Simulation summary

[r²SCAN+rVV10] free-standing rutile (P42/mnm) GeO2(101) slab with 6 cation layers, bare (remark: not checked against measurements): spacing between cation layers 1 and 2 (counted from the surface, mean of both faces) = 2.407 Å, spacing between cation layers 2 and 3 (counted from the surface, mean of both faces) = 2.418 Å, spacing between cation layers 3 and 4 (counted from the surface, mean of both faces) = 2.405 Å
[r²SCAN+rVV10] wurtzite Al0.67Sc0.33N with Hf on 12.5% of the cation sites and compensating vacancies on 4.17% of the cation sites, stress-free, one quasi-random Al24Sc16Hf6N48 cell, single domain (remark: not checked against measurements): piezoelectric constant e31 = -0.75 C/m², piezoelectric constant e15 = -0.11 C/m², piezoelectric constant e31,f of a clamped film = -3.45 C/m²
[harmonic transition-state theory on optB88-vdW//rev-vdW-DF2] dissociation of adsorbed SiF3I into adsorbed SiF3 and adsorbed I on the Ru/Si-terminated (110) surface of CsCl-type RuSi (remark: the same calculation in rev-vdW-DF2 missed its lab check on barriers): log10 of the forward rate constant in s⁻¹ (200 °C) = 9.5, log10 of the forward rate constant in s⁻¹ (300 °C) = 10.0, log10 of the forward rate constant in s⁻¹ (400 °C) = 10.4, log10 of the backward rate constant in s⁻¹ (300 °C, per site at unit coverages) = -2.7, log10 of the reaction probability per collision from the gas (300 °C) = -1.7
[r²SCAN on r²SCAN+rVV10 geometries] a proton bound to N at the 180° domain wall on (21-30) in wurtzite AlN, an IDB* with a kink every 2½ cells, whose step moves those kinks, charge +1, one defect per 82 Å² of wall (remark: not checked against measurements): barrier for the same area of wall without the defect = 1.027 eV
[r²SCAN + T-matrix and Boltzmann transport] α-GaN, arsenic atom occupying a gallium lattice site (As_Ga), neutral, 1e20 defects/cm³ (remark: this method missed its lab check): lattice thermal conductivity at 300 K (perpendicular to c) = 119 W/(m K), lattice thermal conductivity at 300 K (along c) = 107 W/(m K)
[ωB97M-V/SMD//B3LYP-D4] fourth intermediate in the aqueous cleavage of the Si-N bond of Si(NH2)2F-NHSiH3 (a cluster model of silicon nitride) by HF, 6 further explicit waters, etchant at 1 mol/L, associative path; at this point: adduct: Si-N Wiberg bond order (bond to the leaving group) = 0.62, intrinsic atomic orbital charge on the central Si = 1.84 e, intrinsic atomic orbital charge on the leaving N = -1.16 e, Si-O Wiberg bond order (new bond) = 0.58
[r²SCAN] hexagonal wurtzite AlN having Ca on 18.8% of its cation sites and compensating vacancies on 6.25% of its N sites, stress-free, one quasi-random Al39Ca9N45 cell (remark: not checked against measurements): lattice constant a = 3.240 Å, lattice constant c = 5.000 Å
[LC-ωPBE-D3(BJ)/SMD//B3LYP-D4] Ge–Si bond oxidation in Ge(SiH3)(OH)2-SiH3 (SiGe cluster model) by aqueous H2O2, no further explicit waters, etchant at 1 mol/L, one-step oxidation (remark: this method missed its lab check): Gibbs energy of the reactant complex relative to the separated reactants (25 °C) = 22.5 kJ/mol, Gibbs energy of the transition state relative to the separated reactants (Ge-O forms, Si-O forms, Ge-Si breaks, O-O breaks and H transfer, 25 °C) = 188.1 kJ/mol, Gibbs energy of the product complex relative to the separated reactants (25 °C) = -440.4 kJ/mol
[optB88-vdW//r²SCAN+rVV10] non-crystalline Si3N4 with 4.3 surface NH2 and 4.3 surface NH per square nanometer, reaction Mo(CO)6 → MoC6O6(NH2)* (in which the surface's Si-N bond parts, with what it took from the surface in brackets) at a full inhibitor layer of hexafluoroacetylacetone (enol) (bound by Hhfac + NH2* → C5HO2F6* + NH3; 1.7 per nm²), 1.16 nm² cell (remark: not checked against measurements; its edge-sharing tetrahedra may be unusually reactive; one patch of a glass that a learned potential made; the slab has a lower form): transition-state energy (relative to the separated reactants) = 1.10 eV, activation barrier (from the adsorbed state) = 1.75 eV, shift of the transition-state energy by the inhibitor (inhibited less uninhibited surface, each at its best site) = 0.20 eV, reaction energy (from the separated reactants to the adsorbed products) = -0.12 eV
[ωB97M-V//ωB97X-D3(BJ)] the gas-phase dissociation TeCl3 → TeCl2 + Cl (remark: not checked against measurements): bond dissociation energy at 0 K = 1.54 eV
[r²SCAN + T-matrix and Boltzmann transport] 2H-AlN, arsenic atom occupying an aluminum lattice site (As_Al), neutral, averaged over directions (remark: this method missed its lab check): threshold defect concentration (lowering the lattice thermal conductivity at 300 K by 10%) = 2.3e+18 cm⁻³, threshold defect concentration (lowering the lattice thermal conductivity at 300 K by 50%) = 4.1e+19 cm⁻³
[rev-vdW-DF2] Sc3P2 (Pnma): volume = 18.6 Å³ per atom
[HSE06-D3(BJ)//r²SCAN+rVV10] Si(100)-(2×1), with one F on each dimer atom, etch step (*Ge)2(*SiF)SiF + F2(g) → (*Ge)2SiF2 + *SiF2 (F2 breaking the Si-Si dimer bond; Ge in place of two of the site's Si neighbours), 1.18 nm² cell (remark: not checked against measurements): reaction energy (from the separated reactants to the product) = -8.26 eV
[r²SCAN] oxygen interstitial defect in a-Ga-Zn-O, Ga/Zn = 2/1, at a site where it rests at charge 0 as a peroxide ion, with O bonded to Ga at 2.04 Å, Ga at 2.21 Å, and O bonded to Zn at 1.94 Å, Ga at 2.03 Å (remark: a learned potential made the glass; not checked against measurements, and a related check on crystals missed; the RPA puts such levels lower in energy; one site in one model): transition level below conduction band (0/-2) = 1.48 eV
[B3LYP-D4/C-PCM] second intermediate in the aqueous cleavage of the Si-Si bond of SiH2(OH)-Si(GeH3)3 (a cluster model of SiGe) by HF, 3 further explicit waters, etchant at 1 mol/L, associative path; at this point: with the bond broken and a new group on the center: Si-Si distance (bond to the leaving group) = 4.136 Å, Si-F distance (new bond) = 1.635 Å, angle between the new bond and the bond to the leaving group = 94 degrees
[harmonic transition-state theory on RPBE//rev-vdW-DF2] the reaction cyclo[CCH2CH2CHCHCH2CH2CH]* → cyclo[CCH2CH2CHCHCHCH2CH]* + H* on Rh(211): log10 of the forward rate constant in s⁻¹ (200 °C) = 7.8, log10 of the forward rate constant in s⁻¹ (300 °C) = 8.7, log10 of the forward rate constant in s⁻¹ (400 °C) = 9.3, log10 of the backward rate constant in s⁻¹ (300 °C, per site at unit coverages) = 6.4